Calculated properties

We ran r2SCAN with half a core hole on an O atom (neighbours Ga at 1.81 Å (which has 4 O), Ga at 1.85 Å (4 O), Zn at 2.00 Å (4 O)) in gallium zinc oxide (amorphous, 2 Ga per 1 Zn) (defect-free, melt-quenched sample 7, broadened by 1 eV, energy scale aligned to the experimental peak of ZnO) (remark: not checked against measurements; a learned potential made the glass) and found that its O K-edge XAS peak cross-section (1st of 3 peaks) is 1.03 Mb, its maximum cross-section σ$_{max}$ of O K-edge absorption peak 2 of 3 is 0.93 Mb and its maximum cross-section of the 3rd of 3 peaks in the O K-edge absorption spectrum is 0.43 Mb.